First-principles data

Task: estimate the PBE0-D3(BJ)//ωB97X-D3(BJ) result for the gas-phase formation of MoO2(SiH3)F and HF from MoO2F2 and SiH4 by silylation (remark: not checked against measurements).
Answer: singlet TS enthalpy relative to isolated reactants (T = 298 K) 149.1 kJ/mol

Q: What does rev-vdW-DF2 give for MoF6 adsorbed on the (110) facet of tetragonal-phase MoSi2 terminated by molybdenum and silicon (remark: this method missed its lab check on binding energies)?
A: The harmonic Gibbs free energy of adsorption at 10 Pa and 200 °C is -0.79 eV, the harmonic Gibbs free energy of adsorption at 10 Pa and 300 °C is -0.56 eV and the harmonic Gibbs free energy of adsorption at 10 Pa and 400 °C is -0.34 eV.

Task: estimate the ωB97M-V/C-PCM//B3LYP-D4 result for the reaction GeH(GeH3)F-GeH3 + HF2⁻ (Ge-Ge cleavage, aqueous, Ge cluster model) (3 further explicit waters, etchant at 1 mol/L, an alternative to the lowest path found, direct path with no adduct) (remark: this method missed its lab check; rough, as a constrained structure stands in for a saddle; ωB97M-V's barriers for Ge and SiGe are far above those from measured etch rates).
Answer: ΔG‡(25 °C, largest rise from reactants or any earlier minimum) 149.5 kJ/mol

Task: estimate the r2SCAN result for InGaZnO4 (space group R3m) with 6.25% Ti substitution on the Ga sublattice (7.7×10²⁰ cm⁻³) (crystal with Ga and Zn in separate layers, periodic array of neutral dopants, at the undoped r2SCAN lattice, no spin-orbit coupling) (remark: not checked against measurements).
Answer: mean energy of the lowest Ti d level in the conduction band (above the valence band edge) 3.28 eV, bottom of the lowest Ti d level in the conduction band (above the valence band edge) 3.25 eV, top of the lowest Ti d level in the conduction band (above the valence band edge) 3.40 eV, filling of the lowest Ti d level in the conduction band 0.0 % and share on Ti of the lowest Ti d level in the conduction band 74 %

Task: estimate the rev-vdW-DF2//r2SCAN+rVV10 result for bis(ethylcyclopentadienyl)ruthenium adsorbed on a full inhibitor layer of ethanethiol (bound by EtSH → C2H5S* + ½ H2; 6.1 per nm²), less one molecule per cell, on bare Cu(111) (1.48 nm² cell) (remark: not checked against measurements).
Answer: molecular adsorption energy, E(surface + molecule) − E(surface) − E(molecule) -0.68 eV

Task: estimate the transition-state theory on rev-vdW-DF2//r2SCAN+rVV10 result for the reaction [C6H5N]H* + MoOF4 → [C6H5N]MoOF3* + HF at a full inhibitor layer of aniline (bound by aniline → C6H6N* + ½ H2; 2.6 per nm²) on clean molybdenum (110) surface (1.54 nm² cell, gas at 10 Pa) (remark: not checked against measurements; each molecule is taken to wait as the bound ion; its electronic state is in doubt; the adsorbed precursor is ionized, so this holds only at about one per cell; with estimated vibrations).
Answer: Arrhenius activation energy of the reaction from the adsorbed state at 400 °C 1.89 eV and lg(k/s⁻¹) for the reaction starting from the adsorbed state, 400 °C -2.2

Q: What does CCSD(T)//ωB97X-D3(BJ) give for cleavage of the HfCl(OH)–OH bond in gas-phase HfCl(OH)2 (remark: not checked against measurements; the spin-orbit correction may lower a closed shell slightly too much)?
A: The bond dissociation energy (BDE) at 0 K is 5.45 eV.

Q: What does DD-r2SCAN give for the point defect Ge_As in zinc-blende GaAs (in its lowest form at each charge)?
A: The elastic dipole P at charge -1, Fermi level at the valence band maximum, with P_ij = P δ_ij (positive for expansion of the host) is 0.7 eV.